r2SCAN+SOC predicts that zirconium replacing titanium (Zr_Ti) in Ti₆Pt₇Al₁₆ (Fm-3m) (on 1 of 6 sublattice sites) (remark: doubtful: it includes the strain energy of another functional's geometry) has a substitutional energy of -0.54 eV.

r2SCAN+rVV10+SOC predicts that hafnium replacing zirconium (Hf_Zr) in Zr₃Mo₃N₄ (R32) (on 1 of 12 sublattice sites) (remark: doubtful: it includes the strain energy of another functional's geometry) has a substitutional energy of 0.10 eV.

HSE predicts that a substitutional zinc atom (Zn_Nb) in body-centered cubic Nb (on 1 of 32 sublattice sites) has a substitutional energy of 0.00 eV.

r2SCAN+rVV10+SOC predicts that sulfur replacing bromine (S_Br) in Tl₅Te₂Br (I4/mcm) (on 1 of 4 sublattice sites) (remark: doubtful: it includes the strain energy of another functional's geometry) has a substitutional energy of 1.44 eV.